{"formula": "Pb5SnS4Se2", "sg": "P1, No. 1", "case": "neutral vacancy on the lead sublattice (VPb) (site 2 of 5), 36-atom cell, from the pure elements", "xc": "MACE-MPA-0 (machine-learned potential)", "defect formation energy [eV]": 1.19}
{"formula": "In3Ga2P3As2", "sg": "Cm, No. 8", "case": "neutral arsenic on the indium site (AsIn) (next to 1 As and 3 P), 30-atom cell, from the pure elements", "xc": "r2SCAN+SOC", "remark": "doubtful: it includes the strain energy of another functional's geometry", "defect formation energy [eV]": 2.23}
{"formula": "dichromium pentafluoride", "sg": "C2/c, No. 15", "case": "neutral vacancy on the chromium sublattice (VCr) (6-fold site), 28-atom cell, Cr-rich", "xc": "PBEsol", "defect formation energy [eV]": 1.73}
{"formula": "In2NAs", "sg": "P-4m2, No. 115", "case": "neutral vacancy on the arsenic sublattice (VAs), 32-atom cell, from the pure elements", "xc": "MACE-MPA-0 (machine-learned potential)", "defect formation energy [eV]": 0.08}
{"formula": "SnGe3O8", "sg": "Immm, No. 71", "case": "neutral vacancy on the germanium sublattice (VGe) (site 2 of 2), 36-atom cell, from the pure elements", "xc": "PBE", "remark": "doubtful: it includes the strain energy of another functional's geometry", "defect formation energy [eV]": 11.10}
{"formula": "Al3GaO6", "sg": "Cm, No. 8", "case": "neutral vacancy on the oxygen sublattice (VO) (site 2 of 6), 30-atom cell, from the pure elements", "xc": "PBEsol", "defect formation energy [eV]": 5.88}
{"formula": "Ta2TiMoS8", "sg": "Pmm2", "case": "neutral Mo-on-Ta antisite (site 2 of 2), 24-atom cell, from the pure elements", "xc": "PET-MAD-S 1.6 (machine-learned potential)", "remark": "doubtful: it includes the strain energy of another functional's geometry", "defect formation energy [eV]": 0.51}
{"formula": "WC-type niobium mononitride", "case": "neutral oxygen in an interstitial position (O_i), 36-atom cell, Nb-rich", "xc": "PBE", "defect formation energy [eV]": 0.51}